CsFeP2S7 (No. 5) by r2SCAN+rVV10 → P–S nearest-neighbor distance 2.01 Å, Fe–S nearest-neighbor distance 2.44 Å, Cs–S nearest-neighbor distance 3.50 Å
Sr8As2P3 (No. 65) by r2SCAN+rVV10 → Sr–P nearest-neighbor distance 3.03 Å, Sr–As nearest-neighbor distance 3.09 Å
cesium erbium selenide (CsEr3Se5) (No. 62) by r2SCAN+rVV10 → Er–Se nearest-neighbor distance 2.76 Å, Cs–Se nearest-neighbor distance 3.61 Å
cobalt titanium telluride (CoTi4Te8) (No. 12) by r2SCAN+rVV10 → Co–Te nearest-neighbor distance 2.69 Å, Ti–Te nearest-neighbor distance 2.73 Å
CuPO3 (No. 12) by DFT (r2SCAN) → P–O nearest-neighbor distance 1.50 Å, Cu–O nearest-neighbor distance 1.90 Å
strontium manganese iron oxide (Sr4MnFe3O12) (No. 229) by r2SCAN+U → Fe–O nearest-neighbor distance 1.92 Å, Mn–O nearest-neighbor distance 1.92 Å, Sr–O nearest-neighbor distance 2.72 Å
intermetallic BaPdAl3 (No. 107) by DFT (r2SCAN) → Pd–Al nearest-neighbor distance 2.58 Å, Ba–Al nearest-neighbor distance 3.38 Å
TiTaW6 (P4/mmm) by DFT (r2SCAN) → Ti–W nearest-neighbor distance 2.75 Å, W–W nearest-neighbor distance 2.75 Å, Ta–W nearest-neighbor distance 2.76 Å